DFT results

Task: estimate the sX-LDA result for a sheet of Ge2Bi2Se5 (-0.5% biaxial strain in its plane).
Answer: calculated band gap 0.97 eV

Q: What does HSE give for InGa2Al3As6 in P3m1 (-1.6% uniaxial strain along [11-20])?
A: The lattice constant a is 4.047 Å, the lattice constant c is 20.06 Å, the density is 4.631 g/cm³, the mean distance to the nearest neighbour is 2.464 Å, the shortest distance from As to its first shell of neighbours is 2.446 Å and the longest distance from As to its first shell of neighbours is 2.629 Å.

Q: What does rVV10 give for C46H26Br6N8O12 in #2 (2 GPa) (remark: doubtful)?
A: The mean electron effective mass is 4.62 m_e.

Q: What does GGA-PBEsol give for Sb4Te4Se3S in #1 (uniaxial strain ε = -3% along [010])?
A: The volume is 28.2 Å³/atom.

Q: What does SG4 give for Sc4NbGa3 in #139?
A: The reflectance at 589 nm is 54.42 %, the refractive index at 589 nm is 3.336, the extinction coefficient at 589 nm is 3.236, the refractive index at 193 nm is 1.140 and the extinction coefficient at 193 nm is 2.275.

Q: What does PET-OMat-S (machine-learned potential) give for In8P3Sb5 in #8 (Cm chemical order, 29% hetero-pairs)?
A: The energy relative to the Cm order with 54% unlike pairs is 9.036 meV/atom.

Task: estimate the PET-OMat-S (machine-learned potential) result for WMoRuCo5 in #5 (uniaxial strain ε = -0.8% along [010]).
Answer: volume 12.0 Å³/atom

Task: estimate the evGW0@PBEsol result for In7GaSe4S4 in #156 (0.5 GPa).
Answer: calculated band gap 1.33 eV

Q: What does rMS-RPBEl give for Ga2TeSe in #46 (+3% (001) biaxial strain, out-of-plane dimension fixed)?
A: The mean in-plane stress, positive in tension is 1.821 GPa.

Task: estimate the GGA-PBEsol result for AsInS2 in #160.
Answer: shear modulus (Hill average) 19.69 GPa, Young's modulus (Hill average) 49.82 GPa, elastic constant C11 82.68 GPa, elastic constant C12 27.15 GPa and elastic constant C13 19.07 GPa

Q: What does DFT-LDA give for Ca6W2N6O in #148 (6 GPa)?
A: The calculated band gap is 1.08 eV.

Task: estimate the DFT-LDA result for Cs2MnF6 in P-3m1 (-2% biaxial strain in the (0001) plane) (remark: doubtful).
Answer: mean electron effective mass 6.80 m_e